Simulation summary

With LDA, we obtain for BeCd2Se3 (P3m1) an orientationally averaged effective hole mass (harmonic average) of 0.240 m0.